{"compound": "Pb3Zr2O7", "space_group": "I4/mmm", "method": "PBEsol", "remark": "without LO-TO splitting", "top zone-centre optical mode [1/cm]": 697}